DFT results

triclinic ZnNi9O10 in P-1, No. 2 was studied in r2SCAN+U (on a learned potential's structures, which DFT didn't relax again where its forces were small, with any size correction from that potential's own relaxations) (remark: here with no correction for the supercell's size), where its E_m (O vacancy, 3D) equals 2.55 eV.
Within r2SCAN (on a learned potential's structures, which DFT didn't relax again where its forces were small, with any size correction from that potential's own relaxations), AlTaO4 in C2/m (remark: here with no correction for the supercell's size) is found to have an E_m (O vacancy, 3D) of 2.07 eV.
tetragonal Sr2InTaO6 in I4/m, No. 87 was studied in r2SCAN (on a learned potential's structures, which DFT didn't relax again where its forces were small, with any size correction from that potential's own relaxations) (remark: here with no correction for the supercell's size), where its E_m (O vacancy, 3D) equals 0.98 eV.
Within r2SCAN+rVV10 (on a learned potential's structures, which DFT didn't relax again where its forces were small, with any size correction from that potential's own relaxations), Ruddlesden-Popper Sr2TiO4 is found to have an E_m (O vacancy, 3D) of 1.47 eV.
Within r2SCAN (on a learned potential's structures, which DFT didn't relax again where its forces were small, with any size correction from that potential's own relaxations), La2MgSnO6 in P21/c (ion: O, by: vacancy, directions: 3) is found to have an E_m (O vacancy, 3D) of 0.95 eV.
LaW4O12 in Im-3m (ion: O, by: vacancy, directions: 3) was studied in PBEsol (on a learned potential's structures, which DFT didn't relax again where its forces were small, with any size correction from that potential's own relaxations), where its E_m (O vacancy, 3D) equals 0.90 eV.
trigonal BaCoO2 in P3121, No. 152 (ion: O, by: vacancy, directions: 3) was studied in r2SCAN (on a learned potential's structures, which DFT didn't relax again where its forces were small, with any size correction from that potential's own relaxations), where its E_m (O vacancy, 3D) equals 1.07 eV.
Within r2SCAN (on a learned potential's structures, which DFT didn't relax again where its forces were small, with any size correction from that potential's own relaxations), monoclinic WO3 in P21/c, No. 14 (remark: here with no correction for the supercell's size) is found to have an E_m (O vacancy, 3D) of 0.90 eV.
orthorhombic TiSnO4 in Cmmm, No. 65 was studied in r2SCAN (on a learned potential's structures, which DFT didn't relax again where its forces were small, with any size correction from that potential's own relaxations), where its E_m (O vacancy, 3D) equals 2.06 eV.
Within r2SCAN (on a learned potential's structures, which DFT didn't relax again where its forces were small, with any size correction from that potential's own relaxations), trigonal Ba3CdTa2O9 in P-3m1, No. 164 is found to have an E_m (O vacancy, 3D) of 1.81 eV.
Within r2SCAN (on a learned potential's structures, which DFT didn't relax again where its forces were small, with any size correction from that potential's own relaxations), Ba5Ta4O15 in P-3m1 is found to have an E_m (O vacancy, 3D) of 2.03 eV.
tetragonal ordered BaHf0.5Ti0.5O3 in P4mm, No. 99 was studied in r2SCAN (on a learned potential's structures, which DFT didn't relax again where its forces were small, with any size correction from that potential's own relaxations), where its E_m (O vacancy, 3D) equals 1.68 eV.
Within r2SCAN (on a learned potential's structures, which DFT didn't relax again where its forces were small, with any size correction from that potential's own relaxations), Gd3Al5O12 in Ia-3d is found to have an E_m (O vacancy, 3D) of 0.93 eV.
ferroelectric LiTaO3 was studied in r2SCAN (on a learned potential's structures, which DFT didn't relax again where its forces were small, with any size correction from that potential's own relaxations) (remark: here with no correction for the supercell's size), where its E_m (O vacancy, 3D) equals 0.92 eV.
trigonal TlTiSbO6 in P312, No. 149 was studied in r2SCAN (on a learned potential's structures, which DFT didn't relax again where its forces were small, with any size correction from that potential's own relaxations), where its E_m (O vacancy, 3D) equals 1.55 eV.
hexagonal Ba3Ta6Si4O26 in P-62m, No. 189 was studied in r2SCAN (on a learned potential's structures, which DFT didn't relax again where its forces were small, with any size correction from that potential's own relaxations) (remark: here with no correction for the supercell's size), where its E_m (O vacancy, 3D) equals 2.90 eV.
Within r2SCAN (on a learned potential's structures, which DFT didn't relax again where its forces were small, with any size correction from that potential's own relaxations), Gd2O3 in Ia-3 is found to have an E_m (O vacancy, 3D) of 0.98 eV.
Within r2SCAN (on a learned potential's structures, which DFT didn't relax again where its forces were small, with any size correction from that potential's own relaxations), La3AlO6 in Cmc21 is found to have an E_m (O vacancy, 3D) of 1.72 eV.
cubic Ni2GeO4 in Fd-3m, No. 227 was studied in r2SCAN+U (on a learned potential's structures, which DFT didn't relax again where its forces were small, with any size correction from that potential's own relaxations) (remark: here with no correction for the supercell's size), where its E_m (O vacancy, 3D) equals 1.32 eV.
monoclinic Hf3SnO8 in P2, No. 3 (ion: O, by: vacancy, directions: 3) was studied in r2SCAN (on a learned potential's structures, which DFT didn't relax again where its forces were small, with any size correction from that potential's own relaxations), where its E_m (O vacancy, 3D) equals 1.19 eV.
Within r2SCAN+U (on a learned potential's structures, which DFT didn't relax again where its forces were small, with any size correction from that potential's own relaxations), CoSb2O4 in P42/mbc (remark: here with no correction for the supercell's size) is found to have an E_m (O vacancy, 3D) of 1.45 eV.
hexagonal Ba3Ge4Ta6O26 in P-62m, No. 189 (ion: O, by: vacancy, directions: 3) was studied in r2SCAN (on a learned potential's structures, which DFT didn't relax again where its forces were small, with any size correction from that potential's own relaxations) (remark: here with no correction for the supercell's size), where its E_m (O vacancy, 3D) equals 3.09 eV.
rhombohedral GaCrO3 in R-3, No. 148 (ion: O, by: vacancy, directions: 3) was studied in r2SCAN+U (on a learned potential's structures, which DFT didn't relax again where its forces were small, with any size correction from that potential's own relaxations), where its E_m (O vacancy, 3D) equals 1.68 eV.
rhombohedral ZnIn2GeO6 in R3, No. 146 was studied in r2SCAN (on a learned potential's structures, which DFT didn't relax again where its forces were small, with any size correction from that potential's own relaxations), where its E_m (O vacancy, 3D) equals 1.20 eV.
Within r2SCAN+U (on a learned potential's structures, which DFT didn't relax again where its forces were small, with any size correction from that potential's own relaxations), MnGeO3 ilmenite (ion: O, by: vacancy, directions: 3) is found to have an E_m (O vacancy, 3D) of 2.06 eV.
Within r2SCAN (on a learned potential's structures, which DFT didn't relax again where its forces were small, with any size correction from that potential's own relaxations), monoclinic FeAlO4 in P21/c, No. 14 is found to have an E_m (O vacancy, 3D) of 1.67 eV.
Within r2SCAN (on a learned potential's structures, which DFT didn't relax again where its forces were small, with any size correction from that potential's own relaxations), perovskite KTaO3 is found to have an E_m (O vacancy, 3D) of 0.95 eV.
Within r2SCAN+U (on a learned potential's structures, which DFT didn't relax again where its forces were small, with any size correction from that potential's own relaxations), tetragonal NiAs2O4 in P42/mbc, No. 135 (ion: O, by: vacancy, directions: 3) (remark: here with no correction for the supercell's size) is found to have an E_m (O vacancy, 3D) of 1.47 eV.